Calculated properties

GaNaK2H6 (Fm-3m, cubic)
functional: r2SCANh
formation energy from the elements: -0.2 eV/atom

Mo2FeFrO8 (P-3, trigonal)
functional: r2SCAN+U
formation energy from the elements: -2.0 eV/atom

KCrOsO6 (Imma)
functional: r2SCAN+rVV10
formation energy from the elements: -1.6 eV/atom

lithium orthosilicate (P-43m, cubic)
functional: r2SCAN
formation energy from the elements: -2.4 eV/atom
observed: Li4SiO4 (P21/m): formation enthalpy = -552.5 kcal/mol (298 K)

Pt3Tl2SeS3 (P-1, triclinic)
functional: r2SCAN+rVV10
formation energy from the elements: -0.5 eV/atom

Ni3Na2O5 (C2/m, monoclinic)
functional: r2SCAN+U
formation energy from the elements: -1.3 eV/atom

BiMgNa (Pnma, orthorhombic)
functional: r2SCAN
formation energy from the elements: -0.5 eV/atom

MgH2F4 (P2_1/c, monoclinic)
functional: r2SCAN+rVV10
formation energy from the elements: -2.6 eV/atom